Computed values

formula; space group; method; Drude plasma energy [eV]; root-mean-square Fermi velocity [×10⁶ m/s]; density of states at the Fermi level for both spins [per eV per atom]; λ_ep; electron-phonon coupling parameter for transport; energy below which phonons contribute 50% of the transport coupling constant λ_tr [meV]
tetragonal HfCuGe; I4/mmm, tetragonal; PBEsol with spin–orbit coupling; 4.2; 0.65; 0.26; 0.18; 0.19; 16